(100)-oriented Si slab with a 2×1 reconstruction and every dimer atom singly terminated by F, recoil ejection of Si from the surface, outward kick perpendicular to the surface on the Si atom (4 Si-Si surface bonds, 2.71 Å below the top atom), 1.18 nm² supercell at 0 K
functional: DFT (r2SCAN)
mean length of its Si-Si bonds to the surface (before the kick): 2.36 Å